compound  space group  case  functional  result
HfZrO4  Pmmn  (100) surface, 7.2 Å film  PBE  ionization potential (IP) 5.94 eV
FeCo₂  -  (0001) slab, approx. thickness: 12 Å, orientation: {111} (parent cubic basis)  PBE  average DOS within approximately ±0.2 eV of the Fermi level 1.257 states/eV per atom; spin polarization around the Fermi energy -60.63 %; largest local spin magnetic moment μ_spin 2.427 μ_B